Computed values

r2SCAN predicts that a Ga atom (bonded to 4 O; to 5 O without the defect; 3.48 Å from the defect) at an O vacancy (charge +2; the missing O was bonded to 1 In, 1 Ga and 1 Zn; nearest metals Ga at 2.1 Å, Zn at 2.1 Å, In at 2.5 Å, Ga at 3.0 Å and Zn at 3.4 Å) in InGaZnO4 with an amorphous structure (remark: such values missed their lab check; a learned potential made the glass) has a ⁷¹Ga QCC (C_Q) of 28.1 MHz and a quadrupolar asymmetry of 0.61.